First-principles data

| Formula | Symmetry | Method | Remark | Result |
|---|---|---|---|---|
| calcium palladium antimonide CaPd2Sb | R-3m | DFT (PBEsol) | without LO-TO splitting | ω_max(Γ) 206 cm⁻¹ |
| gallium aluminum arsenide Ga2AlAs3 | C222 | GFN1-xTB (tight binding) | - | lowest zone-center optical phonon frequency (negative if imaginary) 56.68 cm⁻¹ |